Q: What does BLYP give for a neutral Zn vacancy in CrCo2Zn2 (space group I4/mmm) (25-atom cell, from the pure elements) (remark: doubtful: it includes the strain energy of another functional's geometry)?
A: The defect formation enthalpy ΔH$_{f}$ is 0.08 eV.

Q: What does MACE-MPA-0 (machine-learned potential) give for a neutral $\mathrm{V_{C}}$ center (site 2 of 2) in Zr$_{4}$C$_{3}$O (space group Cmmm) (32-atom cell, chemical potentials of the pure elements)?
A: The defect formation enthalpy ΔH$_{f}$ is 1.52 eV.

Task: estimate the r2SCAN+SOC result for a neutral Nb vacancy in NbWMo2 (space group P4/mmm) (32-atom cell, from the pure elements).
Answer: defect formation enthalpy ΔH$_{f}$ 4.69 eV

Task: estimate the vdW-DF-C09 result for a neutral $\mathrm{V_{Ag}}$ center in Ba$_{8}$RhPtAg$_{2}$ (space group P2/m) (24-atom cell, chemical potentials of the pure elements) (remark: doubtful: it includes the strain energy of another functional's geometry).
Answer: defect formation enthalpy ΔH$_{f}$ 0.51 eV

Task: estimate the r2SCAN meta-GGA result for neutral antisite S on the Se sublattice in Ge₃SSeTe (space group Cm) (24-atom cell, from the pure elements) (remark: doubtful: it includes the strain energy of another functional's geometry).
Answer: defect formation enthalpy ΔH$_{f}$ -0.05 eV

Q: What does GGA-PBEsol give for a neutral Ag-on-Se antisite in Y4AgSeS2 (space group P2/m) (32-atom cell, from the pure elements)?
A: The defect formation enthalpy ΔH$_{f}$ is 3.49 eV.

Task: estimate the HSE06 hybrid DFT result for a neutral K vacancy (site 1 of 2) in KSe (space group P-62m) (36-atom cell, K-rich) (remark: doubtful: it includes the strain energy of another functional's geometry).
Answer: defect formation enthalpy ΔH$_{f}$ 3.16 eV

Q: What does SevenNet-0 (machine-learned potential) give for a neutral $\mathrm{V_{Ba}}$ center in Ba$_{2}$SrReO$_{6}$ (space group C2/m) (30-atom cell, chemical potentials of the pure elements)?
A: The defect formation enthalpy ΔH$_{f}$ is 2.94 eV.

Task: estimate the r2SCAN+rVV10 result for a neutral $\mathrm{Cl_{At}}$ center in Cs$_{2}$PbCl$_{2}$At$_{2}$ (space group I4/mmm) (35-atom cell, chemical potentials of the pure elements) (remark: doubtful: it includes the strain energy of another functional's geometry).
Answer: defect formation enthalpy ΔH$_{f}$ -0.71 eV

Task: estimate the r2SCAN+SOC result for a neutral Sn vacancy in YPdSn (space group P31m) (27-atom cell, from the pure elements).
Answer: defect formation enthalpy ΔH$_{f}$ 2.45 eV

Task: estimate the mBEEF result for a neutral Sn-on-Ge antisite (site 5 of 10) in SnGe5 (space group P3m1) (48-atom cell, Sn-rich) (remark: doubtful: it includes the strain energy of another functional's geometry).
Answer: defect formation enthalpy ΔH$_{f}$ 0.22 eV

Q: What does PET-MAD-S 1.6 (machine-learned potential) give for a neutral $\mathrm{Cu_{Al}}$ center in TiCuAl (space group P$\bar{6}$m2) (36-atom cell, chemical potentials of the pure elements)?
A: The defect formation enthalpy ΔH$_{f}$ is 0.76 eV.

Q: What does WC give for a neutral $\mathrm{V_{Po}}$ center in NaLiPo (space group P4/nmm) (24-atom cell, chemical potentials of the pure elements)?
A: The defect formation enthalpy ΔH$_{f}$ is 3.42 eV.

Task: estimate the r2SCAN+rVV10 result for a neutral $\mathrm{Mn_{i}}$ center in FrMnO$_{6}$At (space group P312) (27-atom cell, chemical potentials of the pure elements) (remark: not the ground state; doubtful: it includes the strain energy of another functional's geometry).
Answer: defect formation enthalpy ΔH$_{f}$ 0.74 eV

Q: What does MACE-MPA-0+D3(BJ) (machine-learned potential) give for a neutral $\mathrm{V_{P}}$ center (site 2 of 6) in In$_{8}$P$_{6}$AsSb (space group Pm) (32-atom cell, chemical potentials of the pure elements)?
A: The defect formation enthalpy ΔH$_{f}$ is 1.45 eV.

Q: What does PET-MAD-S 1.6+D3(BJ) (machine-learned potential) give for a neutral P vacancy (next to 2 Ga and 2 In) in In4GaP3Sb2 (space group I-4m2) (30-atom cell, from the pure elements)?
A: The defect formation enthalpy ΔH$_{f}$ is 2.71 eV.